Q: What does DFT-r2SCAN give for interstitial Ca in Si-rich a-SiN:H (13 at.% H) (most stable site in each amorphous cell, cell-averaged) (remark: not checked against measurements; the glass is a bond-switching model; a charge between them is left out, as it didn't stay on the guest)?
A: The ε(0/+2) − E_v is 1.12 eV.

Q: What does r2SCAN+rVV10 with HSE06 band edges give for Ba on Al's site in Al4Sb3As in P-43m (an ordered alloy) (remark: spin-orbit coupling matters here, and is left out; this method missed its lab check)?
A: The ε(-1/0) − E_v is 0.67 eV and the E_c − ε(-1/0) is 0.76 eV.